Calculated properties

A substitutional iridium dopant in diamond (carbon) (charge 0, spin 1/2, about C3v symmetry, nucleus: Ir with 12 C at 1.84 to 2.58 Å, part of the defect and with the most spin) was studied in PBEsol on HSE06 geometries (remark: transition-metal guests' couplings missed their lab check; much of the isotropic part may be the PAW potential's error; the PAW potential made test molecules' isotropic parts too large; the orbital term is left out, and may be large; the isotropic part lacks core polarization), where its ¹⁹³Ir isotropic hyperfine parameter a equals 20.6 MHz.